Relaxed structures from a DFT study of S on O's site next to Sn on Hf's site in HfO2 (P21/c); on the O site with 3 Hf at a mean 2.08 Å

They can include metastable forms, forms that only their symmetry keeps from distorting, and reference structures, such as a clean host or a free molecule. Many lattices were held, and may come from another functional. Learned potentials proposed many of the starting structures, and made any amorphous part.

A supercell with the defect (47 Hf, 95 O, 1 S and 1 Sn atoms, charge +1, net moment 1 μB), relaxed in HSE06:
144
Lattice="-4.2489 10.3633 -5.2169 4.2489 10.3633 5.2169 11.0918 -5.1816 -5.2374" pbc="T T T"
Sn 7.645 5.096 -8.798
O 6.101 6.414 -7.944
O 6.607 3.76 -7.69
O 6.616 9.042 -7.732
O 8.469 0.864 -7.036
O 3.336 6.036 -7.015
O 8.474 11.219 -7.035
O 8.453 5.929 -6.904
Hf 5.079 10.136 -6.764
Hf 5.033 4.966 -6.718
Hf 7.306 2.337 -6.271
Hf 2.19 7.569 -6.312
Hf 7.292 7.577 -6.338
O 9.036 8.624 -6.084
O 9.028 -1.712 -6.031
O 3.893 3.444 -6.001
O 9.03 3.446 -6.027
O 3.91 8.633 -6.027
O -1.212 8.66 -6.001
O 10.841 -3.851 -5.468
O 10.848 11.627 -5.351
O 5.736 1.24 -5.328
O 10.856 1.264 -5.349
O 0.629 6.449 -5.339
O 5.725 6.439 -5.338
O 10.859 6.428 -5.348
O 5.724 11.61 -5.348
O 0.624 11.657 -5.315
O 6.208 3.92 -5.105
O 1.104 9.126 -5.112
O 6.227 9.09 -5.131
O 8.051 1.71 -4.407
O 2.93 6.906 -4.41
O 8.032 6.917 -4.44
O 2.92 12.111 -4.415
O 8.015 12.061 -4.448
Hf 9.795 -2.414 -4.162
Hf 9.756 7.985 -4.163
Hf 9.69 13.116 -4.154
Hf 4.648 2.792 -4.128
Hf 9.767 2.805 -4.142
Hf -0.451 7.969 -4.146
Hf 4.655 7.976 -4.144
Hf 4.66 13.172 -4.147
Hf -0.215 13.264 -4.109
Hf 6.878 0.188 -3.697
Hf 12.013 0.233 -3.72
Hf 1.768 5.402 -3.706
Hf 6.874 5.397 -3.708
Hf 11.987 5.405 -3.709
Hf 1.789 10.575 -3.694
Hf 6.853 10.559 -3.708
Hf 11.976 10.573 -3.715
Hf 6.876 15.758 -3.711
S -2.492 12.406 -3.646
O 8.586 -0.899 -3.432
O 3.461 4.287 -3.385
O 8.592 4.318 -3.433
O -1.613 9.45 -3.366
O 3.495 9.502 -3.428
O 8.587 9.49 -3.44
O 8.572 14.642 -3.403
O 3.505 14.704 -3.434
O 5.305 1.326 -2.717
O 10.429 1.338 -2.742
O 0.201 6.509 -2.727
O 5.293 6.5 -2.722
O 10.411 6.521 -2.744
O 0.238 11.718 -2.71
O 5.302 11.69 -2.738
O 10.404 11.67 -2.737
O 5.313 16.888 -2.738
O 5.783 -1.33 -2.502
O 5.782 3.839 -2.507
O 0.666 3.852 -2.523
O 10.901 3.853 -2.524
O 0.692 9.022 -2.502
O 5.79 9.017 -2.51
O 10.899 9.024 -2.521
O 0.749 14.24 -2.499
O 5.792 14.201 -2.51
O 7.614 0.854 -1.818
O 2.492 6.02 -1.789
O 7.611 6.053 -1.817
O 12.715 6.057 -1.836
O 2.51 11.219 -1.796
O 7.613 11.232 -1.829
O 2.532 16.447 -1.811
O 2.473 0.883 -1.732
Hf 4.21 -0.197 -1.517
Hf -0.912 4.983 -1.524
Hf 4.215 4.958 -1.523
Hf 9.336 4.978 -1.545
Hf -0.824 10.104 -1.486
Hf 4.226 10.147 -1.528
Hf 9.327 10.143 -1.549
Hf 4.242 15.335 -1.543
Hf -0.89 15.35 -1.535
Hf 1.273 2.431 -1.184
Hf 6.476 2.374 -1.119
Hf 11.534 2.374 -1.116
Hf 1.347 7.547 -1.083
Hf 6.441 7.558 -1.097
Hf 11.556 7.566 -1.098
Hf 1.347 12.737 -1.073
Hf 6.437 12.726 -1.093
Hf 1.337 17.923 -1.081
O 8.186 3.445 -0.834
O 13.265 3.45 -0.83
O 3.063 8.628 -0.817
O 8.154 8.652 -0.81
O 3.056 13.831 -0.825
O 3.058 3.404 -0.73
O 9.99 6.443 -0.127
O 4.874 6.453 -0.11
O 4.875 11.622 -0.132
O 10.475 3.925 0.092
O 0.265 3.956 0.086
O 5.445 3.986 0.077
O 0.254 9.103 0.108
O 5.36 9.117 0.117
O 10.471 9.1 0.096
O 0.237 14.29 0.099
O 5.36 14.3 0.099
O 0.185 19.472 0.137
O 2.055 6.946 0.817
O 7.194 6.936 0.791
O 12.314 6.883 0.78
O 2.068 12.098 0.799
O 7.174 12.074 0.813
O 2.062 17.27 0.805
Hf 3.792 8.001 1.088
Hf 8.91 8.005 1.075
Hf 3.782 13.182 1.052
Hf 6.055 5.458 1.526
Hf 6.006 10.573 1.526
O 2.748 4.448 1.745
O 2.624 9.521 1.792
O 7.724 9.503 1.828
O 2.613 14.684 1.801
O 4.452 11.716 2.446
O 4.471 6.546 2.509
O 4.917 9.049 2.744
Hf 3.337 10.17 3.687
